Calculated properties

Q: What does rev-vdW-DF2 give for Ti4Pt4Pb3Si (space group Amm2)?
A: The hole effective mass (harmonic mean over directions) is 0.717 mₑ.

Task: estimate the r2SCAN+SOC result for CuGe2As3 (space group Imm2) (remark: doubtful: it includes the strain energy of another functional's geometry).
Answer: formation energy from the elements -0.07 eV atom⁻¹